Computed values

Pt$_{2}$VMo$_{2}$Se$_{10}$ [P$\bar{3}$m1] | PET-OMat-S (machine-learned potential) (remark: doubtful: it includes the strain energy of another functional's geometry) | enthalpy of formation: -0.39 eV atom⁻¹